{"compound": "monoclinic indium gallium aluminum nitride In4GaAl3N8", "space_group": "Cm", "system": "-0.5% equibiaxial strain in (001)", "method": "DFT-PBE", "lattice constant a [Å]": 22.46, "cell length b [Å]": 3.330, "unit-cell parameter c [Å]": 5.866, "ρ_calc [g/cm^3]": 5.646, "mean NN distance [Å]": 1.982, "min. Ga–1NN distance [Å]": 1.973}